Simulation summary

We ran VASP (HSE06 single points, Freysoldt) on vacancy (CN = 4 site) neighboring La and Sr (HfO2 host, Δμ(O) = −1 eV) (remark: Fermi level 2 eV below the conduction edge) and found that its formation energy E_f is 3.36 eV.